Simulation summary

InP, (110) film, about 8 Å thick / PW91 / ionization potential: 5.3 eV
La₅Sb₃ [P6₃/mcm], neutral point defect Laᵢ, supercell of 32 atoms / r2SCAN / density of states within about 0.4 eV of the Fermi level: 0.925 states/eV per atom